Calculated properties

Task: estimate the MACE-MPA-0 (machine-learned potential) result for the (001) surface of Ti5Ru6As (Immm) (6.4 Å film).
Answer: surface energy 2.4 J/m²

Task: estimate the r2SCAN+SOC result for monoclinic Ba2GeBi2(010) (C2/m) (9.2 Å thick) (remark: doubtful: it includes the strain energy of another functional's geometry).
Answer: surface energy 0.5 J/m²